Computed values

Compound	Symmetry	Method	Density [g/cm³]	Mean distance to the nearest neighbour [Å]	Lattice constant a [Å]	Lattice constant c [Å]	Mean distance from Sb to its 4 nearest neighbours [Å]	Mean distance from P to its 4 nearest neighbours [Å]
In3SbP2	I-4m2, tetragonal	DFT-PBE	4.933	2.651	4.396	18.40	2.812	2.619